Calculated properties

When the reaction Ru(PhEt)(chd)* → Ru(PhEt)* + chd* on Ru(0001) precovered with 7.5 NH per nm² (1.59 nm² cell, PhEt: ethylbenzene, chd: 1,3-cyclohexadiene) is calculated with RPBE//rev-vdW-DF2 (remark: the clean surface's value is doubtful; DFT didn't follow the whole path; it binds differently on the clean surface), the change in apparent activation energy relative to the clean surface, both measured from the gas phase is 1.45 eV.
When the surface reaction MoCl5_ads → MoCl4_ads + Cl_ads on Mo(110) with 14.3 × 10¹⁴ cm⁻² of preadsorbed Zn (surface cell area 1.12 nm²) is calculated with RPBE//rev-vdW-DF2 (remark: the clean surface's value is doubtful), the change in apparent activation energy relative to the clean surface, both measured from the gas phase is 3.11 eV.